Compound, Space group, Method, Result
RhNb₁₄Ta, P4/mmm, DFT-r2SCAN, nearest neighbours (Nb–Rh) 2.82 Å; nearest neighbours (Nb–Nb) 2.83 Å; nearest neighbours (Ta–Nb) 2.85 Å
C₁₇H₁₆ClN₂O₂P, P-1, r²SCAN+rVV10, nearest neighbours (H–N) 1.02 Å; nearest neighbours (C–H) 1.08 Å; nearest neighbours (C–N) 1.32 Å; nearest neighbours (C–C) 1.37 Å; nearest neighbours (P–O) 1.51 Å; nearest neighbours (C–Cl) 1.72 Å
NaBBr3, P21/c, r²SCAN+rVV10, nearest neighbours (B–B) 1.70 Å; nearest neighbours (B–Br) 2.06 Å; nearest neighbours (Na–Br) 2.96 Å
SnIr₃La₂, R-3m, DFT-r2SCAN, nearest neighbours (Ir–Sn) 2.70 Å; nearest neighbours (La–Ir) 3.14 Å